Simulation summary

Pca2₁ Hf<sub>0.5</sub>Zr<sub>0.5</sub>O<sub>2</sub> with 3.12% Ti on the cation sites, 0 GPa, Zr<sub>16</sub>Hf<sub>15</sub>TiO<sub>64</sub> quasirandom supercell, single configuration, single domain, 1-axis on the long axis, 3-axis on the polarization vector as defined from cubic fluorite; HSE06 hybrid DFT (remark: not checked against measurements); piezo coefficient d33: -2.0 pm/V; piezo coefficient d31: -6.3 pm/V; piezo coefficient d32: -2.2 pm/V; piezo coefficient d15: -5.6 pm/V; piezo coefficient d24: 5.9 pm/V; effective d33,f of a film clamped by its substrate, along c: -3.97 pm/V